First-principles data

Calculations on the reaction H* → H(g) (desorption of a radical) at a surface Al atom on otherwise clean AlSb(110) (a neighbouring Sb bears nothing, 1.61 nm² cell) with r2SCAN+rVV10 yield a pre-cleavage Al-H bond length of 1.59 angstrom.